Task: estimate the ωB97M-V/SMD//B3LYP-D4 result for the second transition state in the aqueous cleavage of the Si-N bond of Si(OH)3-N(CH3)SiH3 (a cluster model of SiCN) by HF with H3O⁺ (3 further explicit waters, etchant at 1 mol/L, its parts already together, associative path; at this point: Si-N breaks).
Answer: Si–N(leaving group) Wiberg bond index 0.10, IAO charge on the central Si atom 1.98 e and IAO atomic charge on the departing N atom -0.83 e

Task: estimate the PBEsol on HSE06 geometries result for C on Si's site (charge 0; 3.7 Å into the 4H-SiC from the interface; nearest its centre are C at 0.0 Å, C at 1.7 Å and C at 1.7 Å) in a stack of nitrided 4H-SiC(11-20)/SiO2 stack (remark: atoms' shifts narrowly missed their lab check; one small model of the interface).
Answer: change in C 1s binding energy on introducing the defect (initial-state model, 2-atom average for the lower-valued of 2 kinds of site 1.7 Å from the defect centre) 0.68 eV, change in C 1s binding energy on introducing the defect (initial-state model, 2-atom average for the higher-valued of 2 kinds of site 1.7 Å from the defect centre) 0.73 eV, change in Si 2p binding energy on introducing the defect (initial-state model, 7-atom average for the lower-valued of 2 kinds of site 3.0 Å from the defect centre) -0.01 eV, change in Si 2p binding energy on introducing the defect (initial-state model, 4-atom average for the higher-valued of 2 kinds of site 3.0 Å from the defect centre) 0.02 eV and defect-induced initial-state Si 2p core-level shift for one atom 3.1 Å from the defect center 0.02 eV

Q: What does r²SCAN give for a Ga atom (with a share of the trapped electrons; neighbours O at 1.88, 1.88 and 1.93 Å; nearest metal Ga at 2.47 Å; 1.5 Å from the defect) at an O vacancy with one H 2.8 Å away (charge -1; as H on metal; the missing O was bonded to 3 Ga; the metals nearest to the vacant site are Ga at 1.5 Å, Ga at 1.7 Å, Ga at 2.2 Å, Ga at 3.2 Å and Ga at 3.3 Å) in amorphous oxide of In and Ga in the atomic ratio 1:5 (remark: a learned potential made the glass; metals trap two of the electrons, and in HSE06 such forms are almost never as stable as charge +1)?
A: The increase in s-electron count within the atomic sphere relative to the same atom without the defect is 0.11.

Q: What does LDA give for rocksalt MgO with 8 Mg replaced by Be in a supercell of 16 formula units (one quasi-random cell, stress-free) (remark: not checked against measurements; the rock-salt cell is probably only metastable; the rock-salt cell is far from its ideal form)?
A: The ΔE vs. 0.5 rocksalt MgO + 0.5 wurtzite BeO is 382.8 meV per formula unit.

Q: What does GGA-PBEsol give for the band of the Ga-O stretch of OH bonded to Ga (mixed with the Sn-O stretch of O bonded to Ga, In and Sn; Ga-O stretch of O bonded to Ga, In and Sn; 2 modes per cell) at the reacting site after the step O-SnMe3* + H2O → O-SnMe2(OH)* + CH4 (earlier: SnMe4 binds at O-H and loses Me as CH4) on amorphous InGaZnO4 with a surface OH density of 6.9 nm⁻² (1.2 nm² cell) (remark: such values missed their lab check in r2SCAN+rVV10; one small patch, and a learned potential made the glass; another conformer than in r2SCAN+rVV10; the product may have lower forms)?
A: The intensity-weighted average harmonic wavenumber is 635 cm⁻¹.

Task: estimate the r²SCAN result for cleavage on the (111) plane of GaNi (Pm-3m) (cut between atomic planes 0.83 Å apart, with Ga outermost on one side and Ni on the other).
Answer: cleavage stress σ at an opening of 1.05 Å (unrelaxed) 16.9 GPa, cleavage stress σ at an opening of 1.4 Å (unrelaxed) 14.8 GPa, cleavage stress σ at an opening of 1.9 Å (unrelaxed) 7.43 GPa, cleavage stress σ at an opening of 2.6 Å (unrelaxed) 3.79 GPa and cleavage stress σ at an opening of 3.6 Å (unrelaxed) 1.16 GPa

Q: What does LAK ΔSCF on r2SCAN geometries give for an In atom (neighbours O at 2.10, 2.17, 2.17, 2.23 and 2.23 Å; H at 1.92 Å; nearest metal In at 3.15 Å; 1.92 Å from the defect) at an O vacancy holding one H (charge +1; as H on metal; the missing O was bonded to 3 In and 1 Ga; nearest metals In at 2.1 Å, Ga at 2.2 Å, In at 2.2 Å, In at 2.5 Å and In at 3.4 Å) in amorphous oxide of In and Ga in the atomic ratio 3:1 (remark: not checked against measurements; a learned potential made the glass; without the cell's charged background, about 0.2 eV higher per unit of positive charge)?
A: The indium 3d core-level binding energy minus its mean value in the film without defects is -0.10 eV.

Task: estimate the r2SCAN+rVV10 result for the ligand transfer O* + CF4 → O-CF3* + F*, which hands F to a top In atom (originally bonded to 5 O) on clean bixbyite In2O3(111) (1.78 nm² cell).
Answer: zero-point correction to the activation barrier from the adsorbed state -0.04 eV, ΔZPE of the transition state relative to the separated reactants -0.03 eV and zero-point correction to the adsorption energy before reaction 0.01 eV